First-principles data

crystal	space group	case	theory	remark	result
low-temperature orthorhombic La2NiO4	-	Ba-on-La substitution, Ba doping level: 12.5%	PBE0	-	total spin moment ms of the cell 7 μB; maximum atom-resolved spin moment 1.619 μB
NbTeBr3	P2/c	neutral Nb vacancy, 40-atom cell	DFT-LDA	doubtful	total spin moment ms of the cell 0.001 μB; maximum atom-resolved spin moment 0.001 μB
beta-KP2SbSe6	-	neutral Se-on-Sb antisite, simulation box of 40 atoms	DFT-LDA	-	total spin moment ms of the cell 1 μB; maximum atom-resolved spin moment 0.351 μB
CdIn2O4 (cadmium indate)	I41/amd	Na-on-Cd substitution, site fraction 1/4	r2SCAN+D3(BJ)-ATM	-	total spin moment ms of the cell 0.995 μB; maximum atom-resolved spin moment 0.131 μB
RhBr3 (rhodium(III) bromide)	-	Te-on-Br substitution in a sheet, site fraction 1/24	r²SCAN	-	total spin moment ms of the cell 1 μB; maximum atom-resolved spin moment 0.404 μB
BaTaRhO6	P312	Cl-on-O substitution, Cl doping level: 16.7%	HLE17	-	total spin moment ms of the cell 1 μB; maximum atom-resolved spin moment 0.589 μB
NaNb3O8 (sodium triniobate)	Pmmn	Hf-on-Nb substitution (4-fold site), site fraction 1/12	GGA-PBEsol	-	total spin moment ms of the cell 1 μB; maximum atom-resolved spin moment 0.248 μB
Fr2HCl	R-3m	Ba-on-Fr substitution, site fraction 1/14	DSH	doubtful	total spin moment ms of the cell 1 μB
ZnInGeN3	P21	neutral vacancy on the Zn sublattice, simulation box of 36 atoms	r2SCAN+D3(BJ)	-	total spin moment ms of the cell 2 μB; maximum atom-resolved spin moment 0.635 μB
HfSnS2Se2	C2/m	P substituting for S (next to 3 Sn), 1 in 8	r2SCAN+D3(BJ)	doubtful	total spin moment ms of the cell 1 μB; maximum atom-resolved spin moment 0.317 μB
Na2CoF2Cl2	C2/m	Se-on-Cl substitution, site fraction 1/8	TASK	-	total spin moment ms of the cell 13 μB; maximum atom-resolved spin moment 2.826 μB
In3Al2As2Sb3	R3m	Sn substituting for Sb (site 1 of 3), 11.1% Sn	HSE	doubtful	total spin moment ms of the cell 0.007 μB; maximum atom-resolved spin moment 0.000 μB
SiO2	P1	Br substituting for O (site 3 of 8), 1 in 32	GGA-PBEsol	-	total spin moment ms of the cell 1 μB; maximum atom-resolved spin moment 0.140 μB
Mg3Cd3S4Te2	Cm	neutral Mg interstitial, 36-atom cell	MS0	doubtful	total spin moment ms of the cell 0.165 μB; maximum atom-resolved spin moment 0.026 μB
Pb2SO4F2	C2/c	Se-on-F substitution, site fraction 1/8	r²SCAN	-	total spin moment ms of the cell 1 μB
SnSb2Te4	R-3m	Ti substituting for Sn, 1 in 4	r2SCAN+rVV10	doubtful: the run may have ended in a false, metastable or unconverged electronic or spin state	total spin moment ms of the cell 1.96 μB
BaCa2Ti2H14	I4/mmm	neutral vacancy on the H sublattice (4-fold site), simulation box of 38 atoms	DFT-LDA	-	total spin moment ms of the cell 1 μB; maximum atom-resolved spin moment 0.288 μB
Cs2LiMnO4	Cmc21	N-on-O substitution (site 2 of 3), site fraction 1/16	GGA-PBEsol	-	total spin moment ms of the cell 7 μB; maximum atom-resolved spin moment 1.438 μB
ScNi5	P6/mmm	Al-on-Ni substitution (6-fold site), Al doping level: 6.67%	r²SCAN	doubtful	total spin moment ms of the cell 3.46 μB
Cs2KNiF6	Fm-3m	Rb-on-Cs substitution, site fraction 1/8	HSE	-	total spin moment ms of the cell 4 μB; maximum atom-resolved spin moment 0.907 μB
benitoite-type BaSi4O9	-	Nb-on-Si substitution (6-fold site), site fraction 1/8	GGA-PBEsol	-	total spin moment ms of the cell 1 μB; maximum atom-resolved spin moment 0.546 μB
4H-zinc sulfide	-	Sb-on-Zn substitution (site 2 of 2), Sb doping level: 6.25%	r²SCAN	-	total spin moment ms of the cell 1.007 μB; maximum atom-resolved spin moment 0.285 μB
CdGa2Se2Te2	P1	neutral Ga vacancy (site 2 of 2), 35-atom cell	GGA-PBEsol	-	total spin moment ms of the cell 1 μB; maximum atom-resolved spin moment 0.252 μB
post-perovskite MgGeO3	Cmcm	Ag substituting for Mg, 1 in 6	r²SCAN	-	total spin moment ms of the cell 1 μB; maximum atom-resolved spin moment 0.448 μB
MgSc2MnO6	R-3	Ca-on-Mg substitution, site fraction 1/4	SOGGA	-	total spin moment ms of the cell 12 μB; maximum atom-resolved spin moment 2.711 μB
K4Ru2OCl10 (potassium μ-oxo-bis(pentachlororuthenate(IV)))	I4/mmm	Ca-on-K substitution (12-fold site), Ca doping level: 12.5%	EV93	-	total spin moment ms of the cell 0.998 μB; maximum atom-resolved spin moment 0.265 μB
FeGa3 (iron trigallide)	P42/mnm	Pt-on-Fe substitution, site fraction 1/8	r²SCAN	doubtful	total spin moment ms of the cell 2 μB; maximum atom-resolved spin moment 1.129 μB
TcCl3	R-3m	Se substituting for Cl (site 2 of 3), 1 in 18	r2SCAN+rVV10	-	total spin moment ms of the cell 1 μB; maximum atom-resolved spin moment 1.039 μB
Ti4SnTe8	R-3m	neutral interstitial C, simulation box of 26 atoms	optB86b-vdW	doubtful	total spin moment ms of the cell 0.001 μB; maximum atom-resolved spin moment 0.001 μB
NaTl2BiI6	R3	Pb-on-Tl substitution (site 1 of 2), Pb doping level: 25%	TASK	-	total spin moment ms of the cell 1 μB; maximum atom-resolved spin moment 0.306 μB
InGa3P2As2	R3m	Sn-on-As substitution (site 1 of 4), site fraction 1/12	SOGGA11	doubtful	total spin moment ms of the cell 0.002 μB; maximum atom-resolved spin moment 0.000 μB
PtN2O2	R-3m	Au-on-Pt substitution, site fraction 1/7	LDA+U	-	total spin moment ms of the cell 1 μB; maximum atom-resolved spin moment 0.336 μB